First-principles data

Task: estimate the r²SCAN+rVV10 result for the band of the Si-H stretch of SiH3 bonded to Si (the higher in wavenumber of 2 such; one mode per cell) at the reacting site after the step SiH3CH3(g) → SiH3* + CH3* (at two bonded surface atoms (bare Si and bare Si)) on otherwise H-passivated (110) surface of Si (cell area 1.3 nm²) (remark: the product may have lower forms).
Answer: harm. freq. 2240 cm^-1, anharmonic wavenumber ν̃_anh (Morse approximation) 2163 cm^-1 and harmonic frequency of the deuterated isotopologue (D replacing H) 1615 cm^-1

Q: What does PBEsol give for the band of the O-H stretch of weakly hydrogen-bonded OH bonded to Si (one mode per cell) at the reacting site after the step Zn-O-H* + Hf(NMe2)4 → Zn-O-Hf(NMe2)3* + HNMe2 (earlier: ZnMe2 binds at O-H and loses Me as CH4, then H2O replaces the grafted group's Me with OH, releasing CH4) on Q³ α-cristobalite SiO₂(101) surface (4.9 SiOH nm⁻²) (cell area 1.6 nm²) (remark: such values missed their lab check in r2SCAN+rVV10; the product may have lower forms)?
A: The harm. freq. is 3379 cm^-1.

Task: estimate the RPBE at r²SCAN's lattice result for Mg on Hf's site next to N on O's site in HfZrO4 (space group Pc) (polar orthorhombic phase, Hf and Zr in alternate (001) planes, charge +3, at a 3-fold site of O, C1 symmetry, local vibrational mode: the highest of 3) (remark: its lab check passed, but had no case like this).
Answer: harm. freq. 1241 cm^-1

Q: What does rev-vdW-DF2 give for the band of the O-H stretch of hydrogen-bonded OH bonded to two Hf (3 modes per cell) at the reacting site before the step O-H* + MoO2Cl2 → O-MoO2Cl* + HCl on OH-terminated monoclinic HfO₂(001) (7.6 bridging OH nm⁻²) (cell area 1.1 nm²) (remark: such values missed their lab check in r2SCAN+rVV10)?
A: The mean harmonic wavenumber weighted by IR intensity is 3246 cm^-1.

Task: estimate the PBEsol result for the band of the Hf-Cl stretch of Cl bonded to Hf and La (one mode per cell) at the reacting site after the step HfCl4 → HfCl3* + Cl* on bare La₂O₃(0001) in its hexagonal phase (cell area 1.2 nm²) (remark: such values missed their lab check in r2SCAN+rVV10; other bonds also changed, which the equation doesn't show; the product may have lower forms).
Answer: harm. freq. 301 cm^-1

Q: What does rev-vdW-DF2 give for the band of the symmetric N-C stretch of CH3 bonded to N (the higher in wavenumber of 2 such; 3 modes per cell) at the reacting site after the step Hf(NMe2)4 → Hf(NMe2)3* + NMe2* on Ge(100)-p(2×2) (clean, buckled dimers) (cell area 1.3 nm²) (remark: the product may have lower forms)?
A: The mean harmonic wavenumber weighted by IR intensity is 931 cm^-1.

Task: estimate the RPBE at r²SCAN's lattice result for a defect pair of a nitrogen-on-oxygen substitution and hydrogen in an interstitial position in θ-Al₂O₃ (charge 0, at a 3-fold site of O, Cs symmetry, local vibrational mode: the highest of 2, mainly a stretch of N-H).
Answer: harm. freq. 3488 cm^-1

Q: What does rev-vdW-DF2 give for the band of the O-H stretch of weakly hydrogen-bonded OH bonded to Ga and W (one mode per cell) at the reacting site after the step O-WF5* + H2O → O-WF4(OH)* + HF (earlier: WF6 binds at O-H and loses F as HF) on amorphous InGaZnO₄ with a surface OH density of 6.9 nm⁻² (cell area 1.2 nm²) (remark: such values missed their lab check in r2SCAN+rVV10; one small patch, and a learned potential made the glass; the product may have lower forms)?
A: The harm. freq. is 3534 cm^-1.

Q: What does r²SCAN+rVV10 give for the band of the O-H stretch of hydrogen-bonded OH bonded to Si (the higher in wavenumber of 2 such; 2 modes per cell) at the reacting site after the step O-H* + Hf(NMe2)4 → O-Hf(NMe2)3* + HNMe2 on β-Si₃N₄(0001) with surface densities of 6.0 nm⁻² for OH and 6.0 nm⁻² for NH (cell area 1.5 nm²) (remark: such values missed their lab check in r2SCAN+rVV10; the product may have lower forms)?
A: The mean harmonic wavenumber weighted by IR intensity is 3522 cm^-1 and the harmonic frequency of the deuterated isotopologue (D replacing H) is 2563 cm^-1.

Task: estimate the HSE06 at r²SCAN's lattice result for a defect pair of a boron-on-magnesium substitution and a vacancy on the oxygen sublattice in MgO (charge +2, Cs symmetry, local vibrational mode: the highest of 4) (remark: its lab check passed, but had no case like this).
Answer: harm. freq. 1188 cm^-1

Task: estimate the PBEsol result for the band of the bend of CH bonded to two C and Pt (mixed with the C-C stretch of CH bonded to two C and Pt; the highest in wavenumber of 4 such; one mode per cell) at the reacting site after the step Pt(MeCp)Me3 → C9H15Pt* + H* (Pt(MeCp)Me3 dissociates at a C-H bond of the ring's methyl) on clean Ir(111) (cell area 1.0 nm²) (remark: such values missed their lab check in r2SCAN+rVV10; the product may have lower forms).
Answer: harm. freq. 1306 cm^-1

Q: What does HSE06 at r²SCAN's lattice give for a defect pair of a tin-on-gallium substitution and fluorine in an interstitial position in GaN (charge +1, C1 symmetry, local vibrational mode: the 2nd highest of 3, in a phonon gap) (remark: its lab check passed, but had no case like this)?
A: The harm. freq. is 476 cm^-1.